DFT results

We ran r2SCAN+rVV10 on the BiClTe/ZrS₃ vdW heterojunction and found that its binding energy is 13.7 meV/Å², its spacing is 3.54 Å and its interface dipole is 0.00317 eV.
We ran r2SCAN+rVV10 on Cr(110) bonded to rutile-structured TiO₂(110) and found that its spacing is 1.20 Å.
When orthorhombic AlCuNi (space group Cmcm) is calculated with r2SCAN, the density is 7.07 g/cm³, the energy above competing phases is 37 meV/atom, the cohesive energy is 4.46 eV/atom and the states at Fermi level is 0.26 per eV per atom.
We ran r2SCAN+rVV10 with HSE06 band edges on the W₀.₇₅Mo₀.₂₅S₂/PtSe₂ vdW heterojunction (remark: this method failed a lab check: barrier for holes) and found that its hole barrier from the lower sheet into the upper is 0.0785 eV.
We ran r2SCAN+rVV10 on MgO(100) [Fm3̄m] deposited on InS(010) [Pnnm] and found that its work of separation is 0.330 J/m², its shortest distance across is 2.86 Å and its interface dipole is -0.208 eV.
When a-Si₀.₈Sc₀.₂O₁.₉/4H-SiC is calculated with r2SCAN with hybrid band edges (remark: a learned potential made the glass; this method failed a lab check: barrier for electrons), the electron barrier is 2.89 eV.
We ran r2SCAN+rVV10 on I4/mcm Nb5Si3(110) on Pnma Co2Si(001) and found that its work of separation is 4.61 J/m², its shortest distance across is 2.22 Å and its contact potential is -0.681 eV.
When a ThN(100) [Fm3̄m] contact to Ca₂Sn(001) [Pnma] is calculated with r2SCAN+rVV10 with HSE06 band edges (remark: this method failed a lab check: a barrier's change between two metals on one substrate), the electron barrier is 0.258 eV and the hole barrier is 0.121 eV.